{"formula": "LuSbO4", "sg": "I41/a", "xc": "DFT (r2SCAN)", "formation energy [eV/atom]": -2.54}
{"formula": "vanadium(III) oxyfluoride", "sg": "Pmn2_1, no. 31", "xc": "r²SCANh", "formation energy [eV/atom]": -3.14}
{"formula": "Fe3Al2B3O12", "sg": "Ia-3d", "xc": "r²SCAN+U", "formation energy [eV/atom]": -2.40}
{"formula": "tantalum niobium sulfide TaNbS", "sg": "P4/nmm, no. 129", "xc": "DFT (r2SCAN)", "density [g/cm³]": 9.79, "energy above competing phases [meV/atom]": 8, "cohesive energy [eV/atom]": 6.55, "states at Fermi level [per eV per atom]": 0.64}